{"formula": "MoCu₃Te₄", "sg": "P4̄3m", "case": "neutral Cu self-interstitial (Cuᵢ), 32-atom supercell", "xc": "r²SCAN", "electronic DOS in a window of about ±0.4 eV centered on the Fermi energy [states/eV per atom]": 0.706}